Computed values

We ran optPBE-vdW on substitutional scandium on the titanium site in TiW6 in R-3m, No. 166 (1-in-4 replacement) and found that its density of states within about 0.4 eV of the Fermi level is 0.510 states/eV per atom.

When YbPdZn in Pnma, No. 62 is calculated with r2SCAN (remark: doubtful: the average over energy may be far from the value at the Fermi level itself, and can even change the other way), the density of states within about 0.4 eV of the Fermi level is 3.624 states/eV per atom.

We ran HSE06 on HfIn7Bi8 in C2, No. 5 (pair in the far arrangement) and found that its density of states within about 0.4 eV of the Fermi level is 0.406 states/eV per atom.

We ran PBEsol on a (110) slab of Ta5Rh4Pd in P4/mmm, No. 123 (t_film = 8.0 Å) and found that its surface energy is 2.85 J/m2.

We ran HSE06 on a (100) slab of CdZn2STe2 in I-4m2, No. 119 (t_film = 8.4 Å) and found that its ionization energy is 5.65 eV.

We ran PBEsol on a (001) slab of HfZr5In6 in Immm, No. 71 (t_film = 6.6 Å) and found that its work function is 3.95 eV.

We ran HSE06 on a (100) slab of YTaN2O in Pnma, No. 62 (t_film = 8.5 Å) and found that its electron affinity is 3.27 eV.

When substitutional palladium on the iron site in L12 Fe3Ga in Pm-3m, No. 221 (1-in-24 replacement) is calculated with PBEsol, the substitution energy is 0.01 eV.

When a (11-20) slab of Ba2PtNi in R3m, No. 160 (t_film = 8.6 Å) is calculated with PBEsol, the surface energy is 0.67 J/m2.

When W2TiVO8 in P2/m, No. 10 is calculated with r2SCAN (remark: not the ground state), the density of states within about 0.4 eV of the Fermi level is 0.376 states/eV per atom, the spin polarisation near the Fermi level is 42.46 % and the largest spin moment on one atom is 1.759 μB.

We ran r2SCAN on a (001) slab of ordered InAs0.6Sb0.4 in C2/m, No. 12 (t_film = 13.1 Å) and found that its work function is 4.46 eV.

We ran rMS-RPBEl on InB4Sb5 in Cm, No. 8 and found that its density of states within about 0.4 eV of the Fermi level is 0.144 states/eV per atom.